Calculations on the recoil ejection of Si(CH3)3 from the surface of α-cristobalite SiO2(101) with 2.4 OSiMe3 and 2.4 OH per nm² (kick along the outward normal to the group Si(CH3)3 as a whole, which has 1 Si-O bond to the surface and whose Si lies 2.25 Å below the highest atom, 1.63 nm² cell at 0 K, one trajectory after a recoil of 9.128 eV) with r²SCAN molecular dynamics yield a maximum attractive force on the departing Si(CH₃)₃ of 4.24 eV/Å, a Si(CH₃)₃ rise at max. force of 0.560 Å, an angle of departure from the surface normal as the recoiling Si(CH₃)₃ comes clear of 17 degrees, an in-plane COM kinetic energy of the outgoing Si(CH₃)₃ as it escapes the surface of 0.13 eV, a rotational and vibrational kinetic energy of Si(CH₃)₃ on leaving the surface of 0.34 eV and a kinetic energy in the slab upon escape of the Si(CH₃)₃ species of 1.31 eV.